rev-vdW-DF2 on r²SCAN+rVV10 geometries gives the reaction La-O + NH3 → La-NH2 + H-O of one molecule with one La-O bond in amorphous La2O3 (at one 2.34 Å bond picked as typical, with the attacked La bonded to 7 O, and the leaving O to 4 La at angles of 96°, 102° and 102° to the bond) (remark: the same calculation in r2SCAN+rVV10 missed its lab check on reaction energies; a learned potential made the glass; other bonds change too; the search is unsure in glasses with a metal; the attacked bond doesn't fully break) a reaction energy ΔE referenced to the isolated molecule and the bare glass, negative if favorable of 0.25 eV.